Within HSE06 (partly with r2SCAN force constants) + T-matrix and Boltzmann transport, Mg on Zn's site in wurtzite ZnO [P63mc] (neutral, averaged over directions) (remark: the same calculation in r2SCAN missed its lab check) is found to have a threshold defect concentration (lowering the lattice thermal conductivity at 300 K by 10%) of 1.1e+20 cm⁻³.
Within PBEsol (partly with r2SCAN force constants) + T-matrix and Boltzmann transport, Au on Mg's site in MgO [Fm-3m] (charge +1, 2 unpaired electrons, no free-carrier scattering) (remark: the same calculation in r2SCAN missed its lab check on dopants that give free carriers; the defect's scattering is probably a little low; leaves out scattering by the defect's spin or reorientation) is found to have a threshold defect concentration (lowering the lattice thermal conductivity at 300 K by 10%) of 1.7e+19 cm⁻³ and a threshold defect concentration (lowering the lattice thermal conductivity at 300 K by 50%) of 2.7e+20 cm⁻³.
Within PBEsol (partly with r2SCAN force constants) + T-matrix and Boltzmann transport, a substitutional Fe impurity at the Si site in 4H-SiC (4H polytype, hexagonal (h) Si site, charge -1, 5 unpaired electrons, no free-carrier scattering, averaged over directions) (remark: the same calculation in r2SCAN missed its lab check on dopants that give free carriers; the defect's scattering is probably a little low; leaves out scattering by the defect's spin or reorientation) is found to have a threshold defect concentration (lowering the lattice thermal conductivity at 300 K by 10%) of 5.3e+18 cm⁻³ and a threshold defect concentration (lowering the lattice thermal conductivity at 300 K by 50%) of 1.1e+20 cm⁻³.
A substitutional Co impurity at the Al site in alpha-Al2O3 (charge -1, 3 unpaired electrons, no free-carrier scattering, averaged over directions) was studied in PBEsol (partly with r2SCAN force constants) + T-matrix and Boltzmann transport (remark: the same calculation in r2SCAN missed its lab check on dopants that give free carriers; the defect's scattering is probably a little low; leaves out scattering by the defect's spin or reorientation), where its threshold defect concentration (lowering the lattice thermal conductivity at 300 K by 10%) equals 4.7e+19 cm⁻³ and its threshold defect concentration (lowering the lattice thermal conductivity at 300 K by 50%) equals 9.9e+20 cm⁻³.
A substitutional Sc impurity at the Ga site in zinc-blende GaAs (neutral) was studied in PBEsol (partly with r2SCAN force constants) + T-matrix and Boltzmann transport (remark: the same calculation in r2SCAN missed its lab check; from a small supercell, whose images affect the defect strongly), where its threshold defect concentration (lowering the lattice thermal conductivity at 300 K by 10%) equals 7.2e+18 cm⁻³ and its threshold defect concentration (lowering the lattice thermal conductivity at 300 K by 50%) equals 1.7e+20 cm⁻³.
A substitutional P impurity at the Ga site in wurtzite GaN (charge +2, no free-carrier scattering, averaged over directions) was studied in r2SCAN + T-matrix and Boltzmann transport (remark: this method missed its lab check on dopants that give free carriers; the defect's scattering is probably a little low), where its threshold defect concentration (lowering the lattice thermal conductivity at 300 K by 10%) equals 8.9e+18 cm⁻³ and its threshold defect concentration (lowering the lattice thermal conductivity at 300 K by 50%) equals 2.2e+20 cm⁻³.
Within r2SCAN + T-matrix and Boltzmann transport, O on C's site in C [Fd-3m] (neutral, 2 unpaired electrons) (remark: this method missed its lab check; leaves out scattering by the defect's spin or reorientation) is found to have a threshold defect concentration (lowering the lattice thermal conductivity at 300 K by 10%) of 2.3e+18 cm⁻³ and a threshold defect concentration (lowering the lattice thermal conductivity at 300 K by 50%) of 3.4e+19 cm⁻³.
A substitutional W impurity at the Zn site in ZnInGaO4 (zinc indium gallium oxide) [R3m, No. 160] (ordered model, charge +4, no free-carrier scattering, averaged over directions) was studied in PBEsol (partly with r2SCAN force constants) + T-matrix and Boltzmann transport (remark: the same calculation in r2SCAN missed its lab check on dopants that give free carriers; the defect's scattering is probably a little low; the real, disordered material conducts heat much less well), where its threshold defect concentration (lowering the lattice thermal conductivity at 300 K by 10%) equals 1e+19 cm⁻³ and its threshold defect concentration (lowering the lattice thermal conductivity at 300 K by 50%) equals 2.1e+20 cm⁻³.
A substitutional Ge impurity at the Si site in beta-Si3N4 [P63/m, No. 176] (neutral, averaged over directions) was studied in HSE06 (partly with r2SCAN force constants) + T-matrix and Boltzmann transport (remark: the same calculation in r2SCAN missed its lab check; this method makes the pure crystal's conductivity far too high; a defect's relative effect may be much too large), where its threshold defect concentration (lowering the lattice thermal conductivity at 300 K by 10%) equals 7.5e+18 cm⁻³ and its threshold defect concentration (lowering the lattice thermal conductivity at 300 K by 50%) equals 1.2e+20 cm⁻³.
Within HSE06 (partly with r2SCAN force constants) + T-matrix and Boltzmann transport, Y on Ge's site in diamond-cubic Ge [Fd-3m] (charge +1, Y relaxed off the site, no free-carrier scattering) (remark: the same calculation in r2SCAN missed its lab check on dopants that give free carriers; from a small supercell, whose images affect the defect strongly; rough, as an atom is too loosely held to be harmonic) is found to have a threshold defect concentration (lowering the lattice thermal conductivity at 300 K by 10%) of 2.2e+18 cm⁻³ and a threshold defect concentration (lowering the lattice thermal conductivity at 300 K by 50%) of 4.1e+19 cm⁻³.
Interstitial Al in zinc-blende GeSi [F-43m] (ordered model, charge +1, no free-carrier scattering) was studied in HSE06 (partly with r2SCAN force constants) + T-matrix and Boltzmann transport (remark: the same calculation in r2SCAN missed its lab check on dopants that give free carriers; from a small supercell, whose images affect the defect strongly; the real, disordered material conducts heat much less well), where its threshold defect concentration (lowering the lattice thermal conductivity at 300 K by 10%) equals 8.6e+18 cm⁻³ and its threshold defect concentration (lowering the lattice thermal conductivity at 300 K by 50%) equals 1.4e+20 cm⁻³.
Within HSE06 (partly with r2SCAN force constants) + T-matrix and Boltzmann transport, a H interstitial defect in c-BP (charge -1, no free-carrier scattering) (remark: the same calculation in r2SCAN missed its lab check on dopants that give free carriers; from a small supercell, whose images affect the defect strongly) is found to have a threshold defect concentration (lowering the lattice thermal conductivity at 300 K by 10%) of 7.1e+18 cm⁻³ and a threshold defect concentration (lowering the lattice thermal conductivity at 300 K by 50%) of 2.2e+20 cm⁻³.
A substitutional Si impurity at the Ga site in 3C-GaP (charge +1, no free-carrier scattering) was studied in PBEsol (partly with r2SCAN force constants) + T-matrix and Boltzmann transport (remark: the same calculation in r2SCAN missed its lab check on dopants that give free carriers; the defect's scattering is probably a little low), where its threshold defect concentration (lowering the lattice thermal conductivity at 300 K by 10%) equals 2e+19 cm⁻³ and its threshold defect concentration (lowering the lattice thermal conductivity at 300 K by 50%) equals 2.7e+20 cm⁻³.
A substitutional Fe impurity at the Al site in 2H-AlN (charge -1, 4 unpaired electrons, no free-carrier scattering, averaged over directions) was studied in r2SCAN + T-matrix and Boltzmann transport (remark: this method missed its lab check on dopants that give free carriers; the defect's scattering is probably a little low; leaves out scattering by the defect's spin or reorientation), where its threshold defect concentration (lowering the lattice thermal conductivity at 300 K by 10%) equals 4e+18 cm⁻³ and its threshold defect concentration (lowering the lattice thermal conductivity at 300 K by 50%) equals 7.2e+19 cm⁻³.
A substitutional Ru impurity at the In site in zinc-blende InP (charge +1, no free-carrier scattering) was studied in r2SCAN + T-matrix and Boltzmann transport (remark: this method missed its lab check on dopants that give free carriers; the defect's scattering is probably a little low), where its threshold defect concentration (lowering the lattice thermal conductivity at 300 K by 10%) equals 7.9e+18 cm⁻³ and its threshold defect concentration (lowering the lattice thermal conductivity at 300 K by 50%) equals 1.2e+20 cm⁻³.
Within r2SCAN + T-matrix and Boltzmann transport, a substitutional Ge impurity at the In site in ZB InAs (charge +1, no free-carrier scattering) (remark: this method missed its lab check on dopants that give free carriers; the defect's scattering is probably a little low; the host's gap nearly or wholly closes in this functional) is found to have a threshold defect concentration (lowering the lattice thermal conductivity at 300 K by 10%) of 3.3e+19 cm⁻³ and a threshold defect concentration (lowering the lattice thermal conductivity at 300 K by 50%) of 6.6e+20 cm⁻³.